We ran r2SCAN+rVV10 on Sc3SiTe2 [No. 12] and found that its magnetization M is 0.00 μB per atom. We ran PBEsol+DMFT at 300 K with a fixed double counting, paramagnetic on FeGe4Mn3 [No. 146] (double counting: fixed, bands: pbesol, kelvin: 300) and found that its DMFT bandgap Eg in the PM phase is 0.0 eV, its DMFT mass enhancement is 5.49, its Sommerfeld constant per formula unit calculated within DMFT is 165.6 mJ/(mol K²), its max. long-lived local moment mz (DMFT, PM phase) is 1.77 μ_B and its largest instantaneous local magnetic moment along one axis from DMFT is 2.61 μ_B. We ran r2SCAN meta-GGA on the (100) surface of rock-salt ScS [Fm-3m] and found that its workfunction is 2.73 eV. When T2-MgAl2C2 [P-3m1] is calculated with r2SCAN+rVV10, the crystal density is 2.99 g/cm³, the energy relative to competing phases is -40 meV atom⁻¹ and the cohesion energy is 5.14 eV atom⁻¹.